{"formula": "Ge:Mn (Fd-3m, [Mn] = 6.8×10²⁰ cm⁻³, 1.56% of Ge sites)", "case": "periodically doped with neutral impurities, r2SCAN cell parameters from before doping, excluding SOC, CB edge read at the L point", "xc": "LAK on r2SCAN geometries", "remark": "not checked against measurements; its carriers are neither clearly free nor bound; the valence band edge is ill-defined", "majority-spin VB edge shift (doped − undoped), lowest split level [eV]": -0.471, "spectral weight carried by the lowest level split from the top of the valence band, for majority spin [%]": 37, "shift of the second-lowest majority-spin VBM-derived level upon doping [eV]": 0.503, "spectral weight of the second-lowest majority-spin level derived from the valence-band edge [%]": 60}
{"formula": "amorphous InGaZnO4 of low density (4.75 g/cm³)", "case": "Ga atom (with a share of the trapped electrons; neighbours O at 1.85, 1.97, 2.06 and 2.27 Å; nearest metal Zn at 2.74 Å; 1.43 Å from the defect) at an O vacancy (charge 0; the missing O was bonded to 2 In and 1 Ga; nearest metals Ga at 1.4 Å, In at 2.0 Å, In at 2.0 Å, Ga at 3.1 Å and Zn at 3.1 Å)", "xc": "DFT-r2SCAN", "remark": "a learned potential made the glass", "number of s electrons gained within the atom's sphere on introducing the defect": 0.06}
{"formula": "hydroxylated (101) face of α-cristobalite SiO₂ with 4.9 OH nm⁻² present as single silanols", "case": "band of the bend of OH bonded to Si and Zr (mixed with the Si-O stretch of OH bonded to Si; one mode per cell) at the reacting site before the step Zr-O-H* + Hf(NMe2)4 → Zr-O-Hf(NMe2)3* + HNMe2 (earlier: ZrCl4 binds at O-H and loses Cl as HCl, then H2O replaces the grafted group's Cl with OH, releasing HCl (three times)), 1.6 nm² surface cell", "xc": "r2SCAN+rVV10", "contrib. of named motion to band [%]": 52}
{"formula": "Si(100)-(2×1), with one H on each dimer atom", "case": "band of the C-C stretch of CH3 bonded to C (mixed with the rock of CH3 bonded to C; the 3rd highest in wavenumber of 3 such; 4 modes per cell) at the reacting site after the step Si-H* + Hf(NEt2)4 → Si-Hf(NEt2)3* + HNEt2, 1.2 nm² cell", "xc": "rev-vdW-DF2", "remark": "the product may have lower forms", "mean bond length ⟨r⟩ of the stretching bonds [angstrom]": 1.527}
{"formula": "clean (100)-oriented MgO surface", "case": "Si atom (in Cl3Si; bonded to 3 Cl, and to Mg of the surface) of the adsorbed product of the step Si2Cl6 → SiCl3* + SiCl3* (SiCl3 = trichlorosilyl), adsorption density 0.71 nm⁻²", "xc": "r2SCAN on r2SCAN+rVV10 geometries", "remark": "the product may have lower forms", "Si Bader charge (ground state) [e]": 1.48, "Q_Bader of Si (final state, incl. core-hole charge) [e]": 1.22, "adsorbate Bader electron gain in the core-hole state (overstates charge transfer)": 0.17}
{"formula": "HfO2", "sg": "Pca21", "case": "W on Hf's site, charge 0, spin 1, about C1 symmetry, nucleus: O with 1 W at 2.10 Å and 3 Hf at 2.15 to 2.25 Å, 2.1 Å from the atom with the most spin", "xc": "r2SCAN on HSE06 geometries", "remark": "the electron may be partly the host's own; in a test radical the isotropic part was over 25% off the all-electron value", "¹⁷O Fermi contact term [MHz]": -2.61, "¹⁷O anisotropic hfi parameter (A∥ − a)/2 [MHz]": 1.76}
{"formula": "wurtzite GaN", "sg": "P63mc", "case": "As on N's site next to Mn on Ga's site, charge +1, spin 3/2, about Cs symmetry, nucleus: Ga with 4 N at 1.91 to 1.97 Å, 2.84 Å from the atom with the most spin, mean of 2 alike", "xc": "r2SCAN on HSE06 geometries", "⁶⁹Ga quadrupolar coupling constant CQ [MHz]": -15.0, "∫(ρ↑ − ρ↓) dV over the atom's Voronoi cell [electrons]": 0.005}
{"formula": "amorphous indium zinc oxide with an atomic In:Zn ratio of 5:1", "case": "O atom (bonded to 4 In; 3.90 Å from the defect) at interstitial H (charge -1; as a hydroxyl; nearest metals In at 2.7 Å, In at 2.7 Å, In at 2.9 Å, In at 3.3 Å and In at 3.3 Å)", "xc": "DFT-r2SCAN", "remark": "such values missed their lab check; a learned potential made the glass; metals trap two of the electrons, and in HSE06 such forms are almost never as stable as charge +1; includes a lasting rearrangement of the glass", "nuclear quadrupole coupling constant C_Q of ¹⁷O [MHz]": 2.05, "ηQ": 0.35}